{"compound": "AlB₂Mn₂ MAB phase", "space_group": "#65", "system": "+1% uniaxial strain along [001]", "method": "PBEsol", "longest distance from Mn to its first shell of neighbours [Å]": 2.161, "mean transverse strain [%]": -0.173}
{"compound": "tetragonal MoPd₅Si₄", "space_group": "#123", "method": "MS-B86bl", "formation energy [eV per atom]": -0.25}
{"compound": "monoclinic Pb₂S₄SnZn", "space_group": "#6", "system": "at 2 GPa", "method": "r2SCAN", "mean electron effective mass [electron masses]": 0.48}
{"compound": "Yb3Ag2HgGe3", "space_group": "Cm", "method": "MS-PBEl", "remark": "doubtful: it includes the strain energy of another functional's geometry", "formation energy [eV per atom]": -0.59}
{"compound": "trigonal Pb₄Se₅TeZn₂", "space_group": "#156", "system": "on the lattice of Cd4Zn2Se5Te", "method": "r2SCAN", "mean distance to the nearest neighbour [Å]": 2.612, "mean distance from the Pb site to its 4 nearest neighbours [Å]": 2.762}
{"compound": "trigonal CdPbSnTe₃", "space_group": "#156", "system": "+3.6% biaxial strain in the (0001) plane", "method": "vdW-DF3-opt2", "theoretical band gap [eV]": 0.00}
{"compound": "rhombohedral Co₂Ni₂PtSi₁₀", "space_group": "#160", "system": "at 3 GPa", "method": "r2SCAN", "theoretical band gap [eV]": 0.00}
{"compound": "rhombohedral Co₃NbSi₄", "space_group": "#146", "method": "BLYP", "density of states within about 0.2 eV of the Fermi level [states/eV per atom]": 0.911}